- Zn<sub>5</sub>Hg<sub>2</sub>Se<sub>2</sub>Te<sub>5</sub> [#1], neutral native Hg interstitial, supercell size: 28 atoms, reference: pure elements: DFT-LDA (remark: doubtful: it includes the strain energy of another functional's geometry) defect formation enthalpy ΔH<sub>f</sub> 1.40 eV